Relaxed structures from a DFT study of the aqueous cleavage of the Si-N bond of Si(NH2)2(OH)-NHSiH3 (a cluster model of silicon nitride) by acid hydrolysis with H3O⁺; 4 further explicit waters

They can include metastable forms and fragments. Learned potentials proposed many of the starting structures.

The reactants' complex (20 H, 3 N, 6 O and 2 Si atoms, charge +1, singlet), relaxed in B3LYP-D4 in a continuum of water:
31
pbc="F F F"
N -0.835 0.307 1.024
Si 0.952 0.605 0.746
N 1.594 0.412 2.294
O 1.319 -0.424 -0.467
N 1.238 2.175 0.183
Si 1.445 3.643 1.099
O 0.341 0.44 -2.95
O -2.009 -2.563 -1.715
O -2.006 0.179 -1.589
O 0.289 -2.863 -0.356
O -0.851 -2.327 2.098
H -0.995 -0.63 1.467
H -1.26 1.009 1.641
H 1.241 -0.29 2.942
H 2.566 0.642 2.492
H 1 -1.373 -0.439
H 1.275 2.288 -0.831
H 0.416 3.734 2.164
H 1.302 4.778 0.158
H 2.779 3.717 1.747
H 0.83 0.14 -2.153
H 0.685 1.326 -3.138
H 0.805 -3.634 -0.635
H -2.005 -2.831 -2.647
H -2.092 -1.578 -1.728
H -2.751 0.721 -1.888
H -1.242 0.403 -2.18
H -1.366 0.316 0.125
H -0.524 -2.839 -0.932
H -1.701 -2.785 2.184
H -0.44 -2.7 1.284

The products' complex (20 H, 3 N, 6 O and 2 Si atoms, charge +1, singlet), relaxed in B3LYP-D4 in a continuum of water:
31
pbc="F F F"
N -0.747 -0.782 1.248
Si -0.87 0.943 0.294
N -0.943 2.647 -0.628
O -0.971 0.203 -1.179
N 2.174 -0.187 -1.7
Si 3.366 0.847 -0.96
O -0.995 -2.516 -1.453
O -3.277 -0.211 3.075
O 0.63 1.408 0.849
O 1.389 -2.34 -0.132
O -2.23 1.381 1.116
H -0.654 -0.665 2.262
H -1.579 -1.364 1.107
H -1.815 2.758 -1.153
H -0.177 2.754 -1.301
H -2.612 0.79 1.807
H 1.203 0.136 -1.694
H 3.416 0.609 0.502
H 4.675 0.473 -1.552
H 3.131 2.297 -1.187
H -0.902 -2.768 -2.384
H -0.103 -2.656 -1.054
H -0.883 3.439 0.019
H -3.718 -1.004 2.731
H 1.133 0.816 1.424
H 0.058 -1.35 0.934
H 1.808 -1.628 -0.696
H 2.077 -3 0.035
H 2.401 -0.499 -2.646
H -1.021 -0.781 -1.266
H -3.964 0.249 3.582

An intermediate (20 H, 3 N, 6 O and 2 Si atoms, charge +1, singlet), relaxed in B3LYP-D4 in a continuum of water:
31
pbc="F F F"
N -0.098 1.116 1.587
Si 1.18 0.025 0.585
N 2.529 -0.97 -0.457
O 2.297 0.447 1.743
N 0.219 -1.417 0.78
Si -0.791 -1.941 2.106
O -1.813 -1.067 -1.393
O -2.592 1.185 -0.073
O -0.771 2.989 -0.975
O 0.101 -0.068 -3.165
O 1.009 0.974 -0.765
H -0.166 0.882 2.582
H -1.054 1.109 1.193
H 2.976 -1.737 0.057
H 2.128 -1.382 -1.307
H -1.237 -0.77 -2.135
H 0.613 -2.234 0.309
H -0.128 -1.754 3.424
H -2.055 -1.167 2.132
H -1.084 -3.376 1.894
H -2.429 0.361 -0.603
H 3.2 0.103 1.687
H 3.281 -0.35 -0.775
H -1.568 2.454 -0.741
H -0.876 3.212 -1.912
H 0.205 2.096 1.571
H 0.56 0.286 -2.368
H 0.7 -0.74 -3.525
H -1.166 -1.272 -0.684
H 0.381 1.744 -0.795
H -3.552 1.261 0.025

An intermediate (20 H, 3 N, 6 O and 2 Si atoms, charge +1, singlet), relaxed in B3LYP-D4 in a continuum of water:
31
pbc="F F F"
N -0.805 -0.544 -2.901
Si 0.054 -0.601 -1.14
N -1.485 -0.919 -0.392
O 1.004 -1.835 -1.723
N 0.598 1.03 -1.293
Si 1.605 1.95 -0.229
O 2.727 -2.599 0.404
O -1.763 1.891 2.696
O 0.907 -0.679 0.555
O -0.278 -0.353 2.802
O -2.595 1.624 0.124
H -1.546 0.163 -2.975
H -0.127 -0.339 -3.643
H -2.223 -1.338 -0.955
H -1.491 -1.351 0.531
H 2.619 -3.419 0.911
H 0.315 1.542 -2.128
H 1.011 2.167 1.113
H 2.955 1.359 -0.036
H 1.78 3.281 -0.87
H 3.67 -2.376 0.458
H 1.667 -2.236 -1.13
H -2.198 0.732 -0.081
H -0.823 0.482 2.811
H 1.619 -1.364 0.677
H -1.231 -1.443 -3.147
H -2.546 1.861 3.266
H 0.427 -0.534 1.45
H 0.372 -0.247 3.514
H -2.105 2.244 -0.438
H -2.113 1.851 1.768

An intermediate (20 H, 3 N, 6 O and 2 Si atoms, charge +1, singlet), relaxed in B3LYP-D4 in a continuum of water:
31
pbc="F F F"
N -0.703 -0.417 -2.774
Si 0.148 -0.493 -0.955
N -1.379 -1.08 -0.33
O 0.322 1.158 -1.136
N 1.374 -1.551 -1.582
Si 2.489 -2.519 -0.686
O 0.937 2.841 1.031
O -1.367 1.998 2.326
O 0.862 -0.545 0.704
O -0.382 -0.258 2.787
O -2.973 1.118 0.337
H -1.539 0.175 -2.766
H -0.07 -0.007 -3.467
H -1.978 -1.611 -0.96
H -1.348 -1.572 0.563
H 1.059 3.765 0.758
H 1.384 -1.734 -2.584
H 3.491 -1.72 0.068
H 1.831 -3.43 0.288
H 3.225 -3.356 -1.671
H 1.721 2.632 1.565
H 0.597 1.675 -0.351
H -2.41 0.34 0.05
H -0.597 2.425 1.884
H 1.679 -0.035 0.814
H -0.989 -1.331 -3.139
H -0.814 0.7 2.677
H 0.196 -0.415 1.858
H 0.236 -0.226 3.537
H -3.008 1.703 -0.435
H -1.995 1.769 1.587

An intermediate (20 H, 3 N, 6 O and 2 Si atoms, charge +1, singlet), relaxed in B3LYP-D4 in a continuum of water:
31
pbc="F F F"
N -0.205 1.135 1.518
Si 1.156 0.079 0.529
N 2.632 -1.03 -0.304
O 2.149 0.416 1.835
N 0.133 -1.377 0.646
Si -0.399 -2.154 2.123
O -1.867 -0.807 -1.109
O -2.802 1.474 -0.47
O -0.66 2.922 -1.124
O -0.145 -0.086 -2.818
O 1.044 0.981 -0.788
H -0.299 0.908 2.511
H -1.141 1.069 1.106
H 2.983 -1.804 0.271
H 2.325 -1.44 -1.192
H -1.236 -0.581 -1.908
H 0.464 -2.107 0.008
H 0.73 -2.698 2.923
H -1.128 -1.168 2.954
H -1.303 -3.27 1.759
H -2.31 0.092 -0.848
H 3.057 0.081 1.83
H 3.439 -0.442 -0.536
H -2.083 2.098 -0.781
H -0.597 3.184 -2.054
H 0.055 2.125 1.479
H 0.427 0.327 -2.079
H 0.377 -0.811 -3.193
H -1.213 -1.039 -0.358
H 0.033 2.188 -1.001
H -3.615 1.737 -0.928

An intermediate (20 H, 3 N, 6 O and 2 Si atoms, charge +1, singlet), relaxed in B3LYP-D4 in a continuum of water:
31
pbc="F F F"
N -0.525 1.639 -1.299
Si 0.664 0.919 0.096
N -0.681 1.343 1.324
O 0.69 -0.54 -0.52
N 1.811 0.344 1.628
Si 3.235 -0.629 1.074
O -0.322 -2.473 1.007
O -2.837 -0.244 -1.526
O 1.744 2.163 -0.091
O -0.7 -1.607 -2.456
O -2.507 -0.772 1.17
H -0.767 2.633 -1.216
H -0.081 1.527 -2.217
H -0.365 1.439 2.295
H -1.173 2.217 1.104
H 0.12 -1.8 0.41
H 2.116 1.151 2.187
H 4.287 -0.46 2.102
H 2.818 -2.039 0.998
H 3.704 -0.102 -0.219
H 1.262 -0.24 2.272
H -0.417 -3.27 0.466
H -0.37 -1.282 -3.307
H -3.641 -0.285 -2.065
H -2.165 -0.817 -1.983
H -1.415 0.58 1.324
H 1.631 2.79 -0.82
H -1.416 1.116 -1.36
H -0.119 -1.166 -1.755
H -2.751 -0.644 0.224
H -1.83 -1.489 1.151

An intermediate (20 H, 3 N, 6 O and 2 Si atoms, charge +1, singlet), relaxed in B3LYP-D4 in a continuum of water:
31
pbc="F F F"
N -0.742 1.052 1.318
Si 0.739 0.081 0.465
N 2.225 -0.768 -0.526
O 1.235 -0.615 1.955
N -0.332 -1.331 0.096
Si -0.349 -2.783 1.042
O -3.115 -0.706 0.005
O 1.694 3.004 -1.595
O 0.21 0.808 -1.208
O -2.284 1.026 -1.899
O 1.704 1.539 0.623
H -1.417 1.456 0.663
H -0.39 1.826 1.887
H 1.988 -0.952 -1.505
H 3.077 -0.2 -0.533
H -2.461 0.701 -2.795
H -0.406 -1.532 -0.904
H -1.221 -3.756 0.326
H 0.972 -3.446 1.223
H -0.939 -2.553 2.383
H -3.571 -1.505 -0.301
H 1.59 -0.012 2.621
H 2.475 -1.669 -0.109
H 1.221 3.844 -1.49
H 0.658 1.651 -1.493
H -1.273 0.438 1.941
H -0.764 0.859 -1.493
H -2.739 0.391 -1.288
H -2.16 -0.972 0.101
H 2.498 1.437 1.165
H 1.876 2.686 -0.674

An intermediate (20 H, 3 N, 6 O and 2 Si atoms, charge +1, singlet), relaxed in B3LYP-D4 in a continuum of water:
31
pbc="F F F"
N 1.02 2.455 0.749
Si 0.212 0.928 -0.2
N -1.452 1.371 0.71
O 0.531 -0.118 1.148
N -0.712 -0.578 -1.115
Si 0.346 -1.701 -2.051
O 3.381 -0.797 0.728
O -3.357 -0.861 1.037
O -0.3 2.006 -1.453
O -1.12 -2.007 2.128
O 1.729 0.501 -0.943
H 0.475 3.319 0.675
H 1.942 2.664 0.355
H -1.298 1.579 1.702
H -2.163 0.617 0.702
H 2.925 -0.334 -0.019
H -1.43 -0.189 -1.739
H 0.924 -0.974 -3.195
H 1.345 -2.29 -1.144
H -0.549 -2.771 -2.556
H 3.474 -1.715 0.432
H 1.443 -0.456 1.193
H -1.897 2.195 0.296
H -3.639 -1.358 0.255
H 0.13 1.889 -2.311
H 1.167 2.272 1.747
H -0.471 -1.34 1.775
H -0.846 -2.855 1.749
H -1.237 -1.13 -0.425
H 2.046 1.069 -1.658
H -2.617 -1.39 1.427
